DFT results

Q: What does r2SCAN+SOC give for the (101) surface of MoIr2 [I41/amd] (7.6 Å film)?
A: The calculated band-gap energy is 0.00 eV.